Formula	Space group	System	measured	Method	Remark	Result
RuFe2Ni (110)	P4/mmm	slab thickness = 6.3 Å	-	GGA-PBEsol	-	DOS within ~0.2 eV of EF 1.546 states/eV per atom; spin polarisation of the electronic states near the Fermi level -11.39 %; maximum local spin moment 3.112 Bohr magnetons
L10 CoNi	-	-	CoNi (Fm-3m): ordered moment 1.8 μB (for Co, neutron diffraction)	GGA-PBEsol	-	DOS within ~0.2 eV of EF 1.120 states/eV per atom; mean magnitude of the group velocity on the Fermi surface 3.264 10⁵ m/s; spin polarisation of the electronic states near the Fermi level -72.83 %; maximum local spin moment 1.672 Bohr magnetons
Zr2Ti2NbN5	C2/m	-	-	GGA-PBE	-	DOS within ~0.2 eV of EF 0.403 states/eV per atom
FeCoB2 (100)	Pmn21	slab thickness = 7.5 Å	-	GGA-PBEsol	-	DOS within ~0.2 eV of EF 0.599 states/eV per atom; spin polarisation of the electronic states near the Fermi level -62.35 %; maximum local spin moment 1.821 Bohr magnetons
Co5Pt (001)	P2/m	slab thickness = 12.2 Å	-	GGA-PBEsol	-	DOS within ~0.2 eV of EF 1.075 states/eV per atom; spin polarisation of the electronic states near the Fermi level -68.32 %; maximum local spin moment 1.932 Bohr magnetons
AuIn2 (110)	Fm-3m	slab thickness = 6.9 Å	-	r2SCAN meta-GGA	doubtful	DOS within ~0.2 eV of EF 0.395 states/eV per atom
NiAl4	I4/m	-	-	GGA-PBE	-	DOS within ~0.2 eV of EF 0.406 states/eV per atom
Pt2S2SeTe	P3m1	sheet, 2 layers	-	PBE+D3(BJ)	doubtful	DOS within ~0.2 eV of EF 0.172 states/eV per atom
TaNbN2	Imm2	(100) surface, 5.9 Å film	-	rev-vdW-DF2	-	DOS within ~0.2 eV of EF 0.625 states/eV per atom
CaF2-type cobalt disilicide	-	-	-	GGA-PBEsol	-	DOS within ~0.2 eV of EF 0.343 states/eV per atom; mean magnitude of the group velocity on the Fermi surface 7.454 10⁵ m/s
ScAg2	I4/mmm	(100) surface, 3.6 Å film	-	GGA-PBE	-	DOS within ~0.2 eV of EF 1.124 states/eV per atom
AlB2-type NbB2	P6/mmm	(11-20) surface, 9.3 Å film	-	WC	doubtful	DOS within ~0.2 eV of EF 0.315 states/eV per atom
Ga (gallium)	-	film, in (010) orientation,, thickness ≈ 12 Å	-	GGA-PBE	-	DOS within ~0.2 eV of EF 0.566 states/eV per atom
CeGa2Al2	I4/mmm	-	-	GGA-PBE	doubtful	DOS within ~0.2 eV of EF 1.533 states/eV per atom; spin polarisation of the electronic states near the Fermi level 63.57 %
CoNiSi2	Pmm2	-	-	GGA-PBE	-	DOS within ~0.2 eV of EF 0.370 states/eV per atom; mean magnitude of the group velocity on the Fermi surface 3.928 10⁵ m/s; spin polarisation of the electronic states near the Fermi level -30.11 %; maximum local spin moment 0.351 Bohr magnetons
CuPt-ordered In2AsSb	R3m	-	-	GGA-PBEsol	doubtful	DOS within ~0.2 eV of EF 0.035 states/eV per atom
Pt3Pd2 (10-11)	R-3m	slab thickness = 9.5 Å	-	GGA-PBEsol	doubtful: the average over energy may be far from the value at the Fermi level itself, and can even change the other way	DOS within ~0.2 eV of EF 1.886 states/eV per atom
Ni2GaAl	Fm-3m	(110) surface, 4.1 Å film	-	GGA-PBEsol	-	DOS within ~0.2 eV of EF 0.754 states/eV per atom
Zr3Ga2	P4/mbm	(100) surface, 7.3 Å film	-	DFT-LDA	-	DOS within ~0.2 eV of EF 1.421 states/eV per atom
TaWSe4	C2/m	two-dimensional structure, 2 ML	-	WC	-	DOS within ~0.2 eV of EF 0.530 states/eV per atom
CoCuAl3	P3m1	(11-20) surface, 8.1 Å film	-	GGA-PBEsol	-	DOS within ~0.2 eV of EF 0.476 states/eV per atom
omega-phase titanium (0001)	-	slab thickness = 14.9 Å	-	GGA-PBEsol	-	DOS within ~0.2 eV of EF 0.992 states/eV per atom
TaN	P-62m	(10-10) surface, 7.5 Å film	-	GGA-PBE	-	DOS within ~0.2 eV of EF 0.380 states/eV per atom
rock-salt scandium nitride (110)	Fm-3m	slab thickness = 11.1 Å	-	GGA-PBE	-	DOS within ~0.2 eV of EF 0.063 states/eV per atom